Q: What does HSEsol give for a magnesium dopant on a tin site (next to 4 Si) in Si<sub>2</sub>GeSn (space group P1) (1 in 8)?
A: The calculated widest DOS gap near the Fermi level E<sub>F</sub> is 0.455 eV.